Calculated properties

B2 LiPd, +1% biaxial strain in the (111) plane; DFT (PBEsol) (remark: without LO-TO splitting); highest Γ-point phonon frequency 402 cm^-1
tetragonal MgBe2ZnSe4 [No. 111]; DFT-LDA; calculated Eg (direct) 2.269 eV
hexagonal Pd5Ga [No. 189]; hybrid DFT (HSE06); calculated VBM–CBM gap 0.00 eV
tetragonal Cu3Al2 [No. 139]; DFT-LDA (remark: doubtful: it includes the strain energy of another functional's geometry); enthalpy of formation -0.21 eV atom⁻¹ [experiment: Cu3Al2 (phase not stated): formation enthalpy = -26.2 kcal/mol (298 K)]
tetragonal HfTi2GaB [No. 123]; r2SCAN+SOC; density of states within about 0.2 eV of the Fermi energy 0.577 states/eV per atom
ZrRuTe [F-43m]; PET-OMat-S (machine-learned potential); minimum optical phonon frequency ω_min at the Γ point (imaginary modes negative) 173.5 cm^-1
hexagonal Ir6Ge2Si [No. 174]; DFT (r2SCAN); enthalpy of formation -0.08 eV atom⁻¹
SC16 GaAs [Pa-3], +3% uniaxial strain along [001], other dimensions held; DFT (r2SCAN); minimum optical phonon frequency ω_min at the Γ point (imaginary modes negative) 70.45 cm^-1
monoclinic Cd2HgIn3Sb3S3 [No. 8]; hybrid DFT (HSE06); calculated VBM–CBM gap 0.25 eV
orthorhombic Zn2HgTe3 [No. 24]; MACE-MPA-0 (machine-learned potential); enthalpy of formation -0.25 eV atom⁻¹
orthorhombic WRh3Al4 [No. 47]; DFT (r2SCAN); volumetric mass density 9.099 g/cc; average nearest-neighbor distance 2.568 Å; lattice parameter a 2.927 Å; unit-cell edge length b 4.337 Å; c-axis length 8.633 Å; ⟨d⟩ from the W site to its 8 NNs 2.644 Å
VPt3 [Pm-3m], -1% uniaxial strain along [111]; LAK; density of states within about 0.2 eV of the Fermi energy 0.820 states/eV per atom; spin polarisation of the electronic states near the Fermi level 43.75 %; highest spin moment of any atom 1.729 μ_B; strain energy 1.467 meV atom⁻¹; tension-positive uniaxial stress -2.933 GPa [experiment: unstrained VPt3 (phase not stated): ordered moment = 1 μB (for V, 1.7 K, atomically ordered)]
chalcopyrite CuGaS2; LDA+SOC; calculated VBM–CBM gap 0.73 eV [experiment: band gap = 2.49 eV (chalcopyrite, direct)]
orthorhombic Al2In2PAsSb2 [No. 42], -2% uniaxial strain along [100]; HSEsol; cell volume per atom 27.0 Å³/atom
orthorhombic Mn2RhB2 [No. 65]; DFT (r2SCAN); density of states within about 0.2 eV of the Fermi energy 0.370 states/eV per atom; spin polarisation of the electronic states near the Fermi level 23.81 %; highest spin moment of any atom 3.099 μ_B
tetragonal Ti5Ru [No. 123]; PET-OMat-S (machine-learned potential); cell volume per atom 16.4 Å³/atom
monoclinic Hf3S4Se2 [No. 8]; r2SCAN+D3(BJ) (remark: doubtful); effective mass of electrons 0.59 m0
cubic CaZnGe [No. 216]; DFT (r2SCAN); cell volume per atom 21.6 Å³/atom
monoclinic PbTiO3 [No. 11], -1.5% biaxial strain in the (100) plane; r2SCAN-L; calculated VBM–CBM gap 3.08 eV
Ag, +3% biaxial strain in the (111) plane, other dimensions held; DFT (r2SCAN); in-plane ρλ product 8.894 10⁻¹⁶ Ω m²; ρλ figure of merit for c-axis transport 8.661 10⁻¹⁶ Ω m²; strain energy 20.14 meV atom⁻¹; mean in-plane stress σ∥ (positive = tensile) 5.747 GPa
orthorhombic YRuIr [No. 74], -1.5% biaxial strain in the (001) plane; hybrid DFT (HSE06); calculated VBM–CBM gap 0.00 eV
rhombohedral La2CoSi [No. 160]; DFT (PBEsol); minimum optical phonon frequency ω_min at the Γ point (imaginary modes negative) 51.02 cm^-1
hexagonal TaTi2N3 [No. 186]; DFT (PBEsol); minimum optical phonon frequency ω_min at the Γ point (imaginary modes negative) 25.30 cm^-1
tetragonal Hg4S2SeTe [No. 115]; PET-MAD-S 1.6 (machine-learned potential); enthalpy of formation -0.21 eV atom⁻¹
monoclinic BiGaS3 [No. 11]; DFT-LDA (remark: doubtful: it includes the strain energy of another functional's geometry); enthalpy of formation -0.54 eV atom⁻¹
rhombohedral Sr3Bi2Se6 [No. 166], -0.5% uniaxial strain along [1-100]; r2SCAN+D3(BJ); c-axis length 61.53 Å; volumetric mass density 5.874 g/cc; average nearest-neighbor distance 3.003 Å; d_min(Sr–first shell) 3.074 Å; maximum distance from Sr to its first-shell neighbors 3.086 Å; avg. transverse strain εT 0.158 %
tetragonal Y2PSb [No. 123]; DFT-LDA; enthalpy of formation -1.40 eV atom⁻¹
chalcopyrite ZnSnP2; DFT-LDA (remark: doubtful: it includes the strain energy of another functional's geometry); enthalpy of formation -0.19 eV atom⁻¹ [experiment: formation enthalpy = -86.6 kJ/mol]
tetragonal MgScSi2 [No. 123]; MACE-MPA-0 (machine-learned potential); cell volume per atom 17.0 Å³/atom
AgInSTe [I212121]; revM11; calculated VBM–CBM gap 5.35 eV
rhombohedral SrPdF6 [No. 148]; PET-MAD-S 1.6+D3(BJ) (machine-learned potential); cell volume per atom 14.7 Å³/atom
Fr2Au2SeS [Amm2]; r2SCAN+rVV10; excess enthalpy over a mechanical mixture of Cmcm FrAuSe and Cmcm FrAuS 1.632 meV atom⁻¹